DFT results

Ca₅Bi₃ [#193]; PET-OMAD-S (machine-learned potential); softest optical mode frequency at q = 0 (negative if unstable): 45.41 cm⁻¹
tin dioxide [#180]; CHGNet 0.3.0 (machine-learned potential); softest optical mode frequency at q = 0 (negative if unstable): -82.60 cm⁻¹